Formula, Symmetry, System, Theory, Average volume per atom [A^3/atom]
AgCuGa₂O₄, P-6m2, at p = 1.5 GPa, r2SCAN+D3(BJ), 11
AgPtY₂, Amm2, -, PET-OMat-S (machine-learned potential), 23
GeZr₂, P4/nmm, -, r2SCAN+rVV10, 20
Na₅Sn₂, R-3m, -, BEEF-vdW, 28